Calculated properties

[r²SCAN] TiO2 (P4_2/mnm, tetragonal), rutile type, shear system (001)[010], other stress components held at zero (remark: past the first instability in r2SCAN): true shear stress at a shear strain of 24.5% = 29.3 GPa, true shear stress at a shear strain of 28% = 32.7 GPa, true shear stress at a shear strain of 31.5% = 34.9 GPa, true shear stress at a shear strain of 33.2% = 34.4 GPa
[DD-RSH-CAM] galena (PbS), phosphorus replacing sulfur: nearest-neighbour P–Pb distance, charge state -1 = 2.85 angstrom, distance of the P atom from the lattice site, charge -1 = 0.01 angstrom
[r²SCAN] In-Ga-Zn oxide (amorphous, 3:1:1 metal atomic ratio), Ga atom (bonded to 4 O; 3.35 Å from the defect) at interstitial H (charge -1; as H on metal; nearest metals In at 1.8 Å, In at 1.9 Å, In at 3.1 Å, In at 3.3 Å and Ga at 3.4 Å) (remark: such values missed their lab check; a learned potential made the glass; usually not the lowest form at this charge): ⁷¹Ga quadrupolar coupling constant C_Q = 12.9 MHz, electric-field-gradient (EFG) asymmetry η = 0.62
[HSE] β-Si3N4 (P63/m), Pd on Si's site, charge 0, spin 1, about C1 symmetry (remark: the ground state is unsure): combined contribution of all nitrogen atoms to the net spin magnetisation = 1.10 electrons, combined contribution of all palladium atoms to the net spin magnetisation = 0.83 electrons, combined contribution of all silicon atoms to the net spin magnetisation = 0.07 electrons
[r2SCAN+rVV10] wurtzite Al0.67Sc0.33N(0001) film sandwiched between Ti-terminated TiN(111) electrodes under short-circuit conditions, 8 cation planes thick, ordered alloy with zigzag chains of the rarer cation, rock-salt TiN strained to fit the film, single domain, with In in place of all the outermost cations at its top interface, polarized away from the top interface (remark: not checked against measurements; the electrode is strained by up to 5.6%; an interface reacted): out-of-plane polarization P_z of the film's central structure, evaluated at zero field with the nonpolar layered hexagonal phase as the reference = 104.2 μC/cm², electric displacement field (D) at the film midplane = 103.4 μC/cm², mid-film strain along the film normal, referenced to bulk with identical in-plane lattice constants = -0.1 %
[r²SCAN] indium gallium oxide (amorphous, 2 In per 1 Ga), Ga atom (bonded to 5 O at 1.87 to 2.03 Å), pristine, quenched model 5 (remark: such values missed their lab check; a learned potential made the glass): ⁷¹Ga quadrupolar coupling constant C_Q = -20.1 MHz, electric-field-gradient (EFG) asymmetry η = 0.78
[r2SCAN+rVV10 on rev-vdW-DF2 geometries] bare MgO(100), ordered monolayer of the amine C10H6F17N (R-NH2 → RNH2*, R = 1H,1H,2H,2H-perfluorodecyl) (remark: this kind of calculation missed its lab check): coverage Γ of lowest E per molecule (tested at 2.84, 3.25 and 3.79) = 2.84 molecules/nm²
[r²SCAN] AlAs (F-43m, cubic), (111) cleavage, cleaved between atomic layers 2.46 Å apart, one surface Al-terminated and the other As-terminated: maximum local magnetic moment at a rigid opening of 1.9 Å = 0.26 μ_B, maximum local magnetic moment at a rigid opening of 2.6 Å = 0.31 μ_B, maximum local magnetic moment at a rigid opening of 3.6 Å = 0.32 μ_B
[r²SCAN] amorphous In-Zn oxide (In:Zn = 1:3), H that isn't a hydroxyl's at an O vacancy holding one H (charge 0; with one electron trapped on metals) (remark: not checked against measurements; a learned potential made the glass; such forms are almost never the stable ones; most sites may ionize in a larger cell; some sites aren't minima in HSE06): mean ¹H A_iso over 4 sites = 74 MHz, lowest ¹H Fermi contact hyperfine coupling among 4 sites = 9.0 MHz, isotropic ¹H HFCC (max. of 4 sites) = 163 MHz, 1σ width of the distribution of ¹H isotropic hyperfine couplings over 4 sites = 75 MHz
[PBEsol on rescaled r2SCAN geometries] IrAl (Pm-3m, cubic), bromine diffusing interstitially (remark: not checked against measurements; the real crystal is probably full of vacancies, unlike this ideal one; the small cell strains the interstitial, raising its energy; the small cell strains the saddle, raising its energy; the path seems to pass a lower site, so the real barrier is higher): E_m (3D diffusion, without ZPE) = 1.04 eV, E_m for 3D diffusion (incl. r2SCAN ZPE) = 1.03 eV
[rev-vdW-DF2] adsorbate-free β-phase Ga2O3(010), ordered monolayer of the phosphonic acid C6H7O3P (R-PO(OH)2 → RPO3H* + H*, R = phenyl, H* on a surface anion), Γ = 1.46 molecules nm⁻², 1/cell (remark: this kind of calculation missed its lab check; protons moved, so the layer isn't quite the equation's product): monolayer height, measured from the uncoated surface's highest atom to the molecules' highest atom with H omitted = 3.8 angstrom
[HSE06 on r2SCAN geometries] gallium zinc oxide (amorphous, 2 Ga per 1 Zn), O atom (bonded to 1 Ga and 2 Zn at 1.81 to 2.01 Å), pristine, quenched model 4 (remark: such values missed their lab check; a learned potential made the glass): ¹⁷O quadrupolar coupling constant C_Q = 5.59 MHz